Simulation summary

According to r²SCAN+rVV10, CrVO3 (space group P1) has a highest magnetic moment on any atom of 2.34 μB, a magnetic polarization J of 0.00 T and a magnetic energy difference ΔE = E_other − E_FM (lowest-energy other order) of -53 meV per magnetic atom. According to r²SCAN, Cr₂RhIr (space group #194) has a highest magnetic moment on any atom of 2.86 μB, a magnetic polarization J of 0.00 T, a spin polarization ratio at the Fermi energy (absolute value) of 0.0 % and a magnetic energy difference ΔE = E_other − E_FM (lowest-energy other order) of -411 meV per magnetic atom.